First-principles data

Crystal, Space group, System, Method, Remark, Result
MgO, -, N(O)–H(i) center, r²SCAN, N_O–H_i(+4) may not be converged, (4+/+) level relative to the valence band maximum -0.95 eV
bixbyite Lu2O3, -, "point defect Hf(Lu), 8a position (0, 0, 0), optimal growth conditions for forming this defect", r2SCAN with HSE06 band edges, further charges may be stable, "formation energy (charge +1, Fermi level at VBM) -4.49 eV; formation energy (charge -1, Fermi level at VBM) 5.98 eV"
rhombohedral TiSrO3, R-3c, point defect Cl(O), r2SCAN with HSE06 band edges, "By its imaginary polar vibration the perfect crystal would distort at 0 K, and these numbers are for the undistorted form", (+/0) level relative to the valence band maximum 3.40 eV; (+/0) level's depth below the conduction band minimum 0.00 eV
KScMo2O8, P-3m1, "(10-10) surface, ending in O (out of MoO2) over MoO (out of MoO2) and 2 O", r²SCAN, -, energy of occupied surface states above the valence band maximum 0.98 eV; mean tensile surface stress (τ_11 + τ_22)/2 0.2 N/m
L12 Ni3Mn, -, dilute-limit Si incorporation, r²SCAN, it replaces Mn, solution energy at the solubility limit 0.11 eV; solute relaxation volume -3.4 Å³ per solute atom
tetragonal Au2SrO4, I4_1/a, point defect Au(Sr), r2SCAN with HSE06 band edges, -, full width at half maximum of the emission band at 300 K for hole capture at charge -1 0.28 eV
hexagonal Pr3WO9B, P6_3, "(10-10) surface, terminated by 2 O over O, from the bulk band edges", HSE06, 4f levels left out, electron affinity χ 3.42 eV
double perovskite FeCa2SbO6, -, "(10-1) surface, terminated by 2 O over O, from the bulk band edges", r2SCAN+U, -, electron affinity χ 3.72 eV
rock-salt LaAs, Fm-3m, -, r2SCAN+rVV10, -, nearest-neighbour La–As distance 3.09 Å
rhombohedral LuRbO2, R-3m, "point defect Ba(Rb), at the defect's most favorable μ limit", r2SCAN with HSE06 band edges, further charges may be stable, "formation energy (charge +1, Fermi level at VBM) -2.46 eV"
1T-SiTe2, -, "(0001) surface, terminated by Te over Si", r2SCAN+rVV10, -, energy per unit area to cleave the crystal 19.4 meV Å⁻²; mean tensile surface stress (τ_11 + τ_22)/2 0.1 N/m
hexagonal Al3IrNiCoZr3, P-6, "(11-21) surface, terminated by CoIr over 2 Zr", r²SCAN, -, vacuum work function 4.16 eV